Simulation summary

LaYAl₂O₆ (P4/mmm, no. 123) was studied in DFT-PBE, where its density ρ equals 5.889 g cm⁻³, its avg. NN distance r_NN equals 2.034 angstrom, its average distance from La to its 12 nearest neighbors equals 2.677 angstrom and its average distance from Y to its 12 nearest neighbors equals 2.644 angstrom.

HfFePb (P6̄2m, no. 189) was studied in DFT-PBEsol, where its density ρ equals 13.29 g cm⁻³, its avg. NN distance r_NN equals 2.670 angstrom, its a-axis lattice constant equals 6.489 angstrom, its c-axis lattice parameter equals 4.539 angstrom and its average distance from Pb to its 9 nearest neighbors equals 2.842 angstrom.

MgZn₂Cd₃O₆ (Cm, no. 8) was studied in DFT-PBE, where its density ρ equals 5.658 g cm⁻³, its avg. NN distance r_NN equals 2.047 angstrom, its a-axis lattice constant equals 12.76 angstrom, its cell parameter along the b axis equals 3.428 angstrom, its c-axis lattice parameter equals 8.145 angstrom and its angle between the a and c axes of the conventional cell equals 104.3 deg.

Within DFT-PBEsol, InAlSe₃ (Cc, no. 9) is found to have a density ρ of 4.708 g cm⁻³, an avg. NN distance r_NN of 2.413 angstrom, an a-axis lattice constant of 6.817 angstrom, a cell parameter along the b axis of 12.06 angstrom, a c-axis lattice parameter of 6.744 angstrom and an angle between the a and c axes of the conventional cell of 105.5 deg.

Au4Br3Cl (Imm2) was studied in DFT-PBEsol, where its density ρ equals 8.162 g cm⁻³, its avg. NN distance r_NN equals 2.365 angstrom, its a-axis lattice constant equals 6.955 angstrom, its cell parameter along the b axis equals 7.045 angstrom, its c-axis lattice parameter equals 8.828 angstrom and its average distance from Cl to its 2 nearest neighbors equals 2.295 angstrom.

Within DFT-PBEsol, Cd₄Te₃Se (Pm3̄m, no. 221) is found to have a density ρ of 7.294 g cm⁻³, an avg. NN distance r_NN of 2.960 angstrom, an a-axis lattice constant of 5.920 angstrom, an average distance from Te to its 6 nearest neighbors of 2.960 angstrom and an average distance from Se to its 6 nearest neighbors of 2.960 angstrom.

GeC3Si12 (I-4m2) was studied in DFT-PBEsol, where its density ρ equals 2.870 g cm⁻³, its avg. NN distance r_NN equals 2.079 angstrom, its a-axis lattice constant equals 7.132 angstrom, its c-axis lattice parameter equals 10.14 angstrom, its average distance from Ge to its 4 nearest neighbors equals 2.313 angstrom and its average distance from C to its 4 nearest neighbors equals 2.018 angstrom.

Within DFT-PBEsol, W₂Co₃Mo₃ (C2, no. 5) is found to have a density ρ of 12.78 g cm⁻³, an avg. NN distance r_NN of 2.506 angstrom, an a-axis lattice constant of 5.135 angstrom, a cell parameter along the b axis of 8.513 angstrom, a c-axis lattice parameter of 5.247 angstrom and an angle between the a and c axes of the conventional cell of 109.4 deg.

NaReO4 (I41/a) was studied in DFT-PBEsol, where its density ρ equals 5.425 g cm⁻³, its avg. NN distance r_NN equals 1.875 angstrom, its a-axis lattice constant equals 5.382 angstrom and its average distance from Na to its 8 nearest neighbors equals 2.562 angstrom. Measurements on it find a density of 5.24 g/cm³ and a = 5.373, c = 11.763 Å (tetragonal).

SnPb3Ge4Si4 (P1) was studied in DFT-PBEsol, where its density ρ equals 6.073 g cm⁻³, its avg. NN distance r_NN equals 2.480 angstrom, its a-axis lattice constant equals 7.271 angstrom, its cell parameter along the b axis equals 7.374 angstrom, its c-axis lattice parameter equals 7.421 angstrom and its average distance from Sn to its 4 nearest neighbors equals 2.825 angstrom.

TaFe₃ (Fm3̄m, no. 225) was studied in DFT-PBEsol, where its density ρ equals 11.76 g cm⁻³, its avg. NN distance r_NN equals 2.519 angstrom, its a-axis lattice constant equals 5.817 angstrom, its average distance from Ta to its 8 nearest neighbors equals 2.519 angstrom and its average distance from Fe to its 8 nearest neighbors equals 2.519 angstrom.

monoclinic AlGaO₃ was studied in DFT-PBE, where its density ρ equals 4.611 g cm⁻³, its avg. NN distance r_NN equals 1.820 angstrom, its a-axis lattice constant equals 12.28 angstrom, its cell parameter along the b axis equals 3.026 angstrom, its c-axis lattice parameter equals 5.765 angstrom and its angle between the a and c axes of the conventional cell equals 103.3 deg.

SnSi₂S₃O₃ (P1, no. 1) was studied in DFT-PBEsol, where its density ρ equals 3.127 g cm⁻³, its avg. NN distance r_NN equals 1.831 angstrom, its a-axis lattice constant equals 5.415 angstrom, its cell parameter along the b axis equals 5.703 angstrom, its c-axis lattice parameter equals 6.188 angstrom and its nearest-neighbor distance averaged over O atoms equals 1.626 angstrom.

W2MoS9 (Cmmm) was studied in DFT-PBEsol, where its density ρ equals 3.816 g cm⁻³, its avg. NN distance r_NN equals 2.319 angstrom, its a-axis lattice constant equals 9.039 angstrom, its cell parameter along the b axis equals 15.65 angstrom, its c-axis lattice parameter equals 4.627 angstrom and its average distance from S to its 2 nearest neighbors equals 2.324 angstrom.

Pd₁₂In₃Pb (Im3̄m, no. 229) was studied in DFT (LDA), where its density ρ equals 12.27 g cm⁻³, its avg. NN distance r_NN equals 2.780 angstrom, its a-axis lattice constant equals 7.910 angstrom, its average distance from In to its 12 nearest neighbors equals 2.790 angstrom and its average distance from Pb to its 12 nearest neighbors equals 2.816 angstrom.

Within DFT-PBEsol, ZnCd₃Te₄ (P4̄3m, no. 215) is found to have a density ρ of 5.876 g cm⁻³, an avg. NN distance r_NN of 2.701 angstrom, an a-axis lattice constant of 6.366 angstrom, an average distance from Cd to its 4 nearest neighbors of 2.796 angstrom and an average distance from Zn to its 4 nearest neighbors of 2.645 angstrom.

Within DFT-PBEsol, Pt₃Pd₃Si₂Ge (P6̄, no. 174) is found to have a density ρ of 13.19 g cm⁻³, an avg. NN distance r_NN of 2.470 angstrom, an a-axis lattice constant of 6.486 angstrom, a c-axis lattice parameter of 3.570 angstrom, an average distance from Si to its 9 nearest neighbors of 2.523 angstrom and an average distance from Ge to its 9 nearest neighbors of 2.638 angstrom.

BaSr₃Sc₂Nb₂O₁₂ (P4mm, no. 99) was studied in DFT-PBE, where its density ρ equals 5.227 g cm⁻³, its avg. NN distance r_NN equals 2.155 angstrom, its a-axis lattice constant equals 5.784 angstrom, its c-axis lattice parameter equals 8.242 angstrom, its average distance from Ba to its 12 nearest neighbors equals 2.924 angstrom and its average distance from Sr to its 12 nearest neighbors equals 2.904 angstrom.

SrCaTi2O6 (I-42m) was studied in DFT-PBE, where its density ρ equals 4.492 g cm⁻³, its avg. NN distance r_NN equals 2.081 angstrom, its a-axis lattice constant equals 5.474 angstrom, its c-axis lattice parameter equals 7.882 angstrom, its average distance from Sr to its 12 nearest neighbors equals 2.765 angstrom and its average distance from Ca to its 12 nearest neighbors equals 2.759 angstrom.

Within DFT-PBE, CuAu-ordered Ga₂AsP is found to have a density ρ of 4.581 g cm⁻³, an avg. NN distance r_NN of 2.421 angstrom, an average distance from As to its 4 nearest neighbors of 2.465 angstrom and an average distance from P to its 4 nearest neighbors of 2.405 angstrom.

AsP₃ (Cm, no. 8) was studied in PBE+D3(BJ), where its density ρ equals 3.725 g cm⁻³, its avg. NN distance r_NN equals 2.262 angstrom, its a-axis lattice constant equals 10.37 angstrom, its cell parameter along the b axis equals 3.428 angstrom, its c-axis lattice parameter equals 4.211 angstrom and its angle between the a and c axes of the conventional cell equals 90.82 deg.

Within DFT-PBEsol, SnPt₃S₃Se₃Te₂ (Pm, no. 6) is found to have a density ρ of 7.892 g cm⁻³, an avg. NN distance r_NN of 2.481 angstrom, an a-axis lattice constant of 5.603 angstrom, a cell parameter along the b axis of 3.727 angstrom, a c-axis lattice parameter of 13.02 angstrom and an angle between the a and c axes of the conventional cell of 90.11 deg.

Ge₂Se₃S (C2, no. 5) was studied in DFT-PBEsol, where its density ρ equals 4.407 g cm⁻³, its avg. NN distance r_NN equals 2.306 angstrom, its a-axis lattice constant equals 10.94 angstrom, its cell parameter along the b axis equals 5.796 angstrom, its c-axis lattice parameter equals 5.697 angstrom and its angle between the a and c axes of the conventional cell equals 120.3 deg.

Within DFT-PBEsol, Rb2MgZnH6 (Fm-3m) is found to have a density ρ of 3.512 g cm⁻³, an avg. NN distance r_NN of 2.105 angstrom, an a-axis lattice constant of 7.960 angstrom, an average distance from Mg to its 6 nearest neighbors of 2.074 angstrom and an average distance from Zn to its 6 nearest neighbors of 1.906 angstrom.